DFT results

At the DFT-PBEsol level, K2 S1 Se3 Sn1 Th1 (Pm, monoclinic) shows an electron effective mass m* of 0.86 m_e.
At the AM05 level, Al2AsSb (R3m) shows a calculated band gap E$_g$ of 0.42 eV.
According to DFT-r2SCAN, Ca1 Cu1 O2 (P4/mmm, tetragonal) ((110) biaxial strain, ε = -0.8%) has a mean atomic volume of 11.5 Å³ per atom.
According to r2SCAN+D3(BJ)-ATM, Al1 Ga1 In2 Se6 (P1, triclinic) has a calculated E$_g$ (direct) of 1.490 eV.
According to PBEsol+D3(BJ), Al1 Ga1 Se5 (I$\bar{4}$, tetragonal) (at p = 2 GPa) has a calculated E$_g$ (direct) of 1.801 eV.
According to MACE-MPA-0 (machine-learned potential), KBa2BiO5 (Immm) (remark: without LO-TO splitting) has a top zone-centre optical mode of 545 cm⁻¹.
At the rVV10 level, Sn3Ge2S10 (P-3m1) (remark: doubtful) shows a cell parameter along the c axis of 29.03 angstrom.
At the mBEEF level, C1 Ge2 Pb1 Si2 (P3m1, trigonal) shows a formation enthalpy of 0.37 eV atom⁻¹.